Formula, System, Functional, Remark, Result
In-Ga-O in the amorphous phase (In:Ga at. ratio 1:2), O atom (of those within 4 Å) whose 1s level changes most at an O vacancy holding one H (charge +1), HSE06 ΔSCF on r2SCAN geometries, "not checked against measurements; a learned potential made the glass; without the cell's charged background, about 0.2 eV higher per unit of positive charge; some sites aren't minima in HSE06; some sites include a lasting rearrangement of the glass", "site-averaged oxygen 1s core-electron binding energy shift (ΔCEBE) for the 11 sites bonded to 1 indium and 2 gallium atoms, relative to the oxygen mean in the defect-free film 0.23 eV"
hafnon (hafnium silicate), "(H_i + Y_Hf) complex, charge -1, spin 1/2, about C1 symmetry, nucleus: H with 2 Si at 1.87 to 1.97 Å, 4 O at 1.90 to 2.11 Å and 1 Y at 2.71 Å, part of the defect and with the most spin", PBEsol on HSE06 geometries, this charge is never the stable one, A_iso(¹H) 1079 MHz; electron–nuclear dipolar coupling A_dip of ¹H (A∥ = A_iso + 2A_dip) -4.32 MHz; spin density integrated over the atom's Voronoi cell 0.540 electrons
ScI3* → ScI2* + I* on Al/Sc-terminated Al3Sc(111) with 8.6 preadsorbed CH3 per nm², 1.16 nm² cell, optB88-vdW//rev-vdW-DF2, the same calculation in rev-vdW-DF2 missed its lab check on clean surfaces' barriers, forward activation barrier from the adsorbed reactant 1.78 eV; saddle-point energy with respect to the gaseous reactant 0.07 eV
"first transition state of aqueous hydrolytic scission of the Si-Si bond in Si(OH)3-SiH2F, a silicon cluster model", "3 further explicit waters, in pure water, associative path; at this point: Si-O forms", ωB97M-V/SMD//B3LYP-D4, -, WBI of the Si–Si bond to the leaving group 0.87; charge of the central Si in Knizia's intrinsic atomic orbital scheme 1.49 e; intrinsic atomic orbital (IAO) charge of the departing silicon 0.84 e; Wiberg bond index of the forming Si–O bond 0.22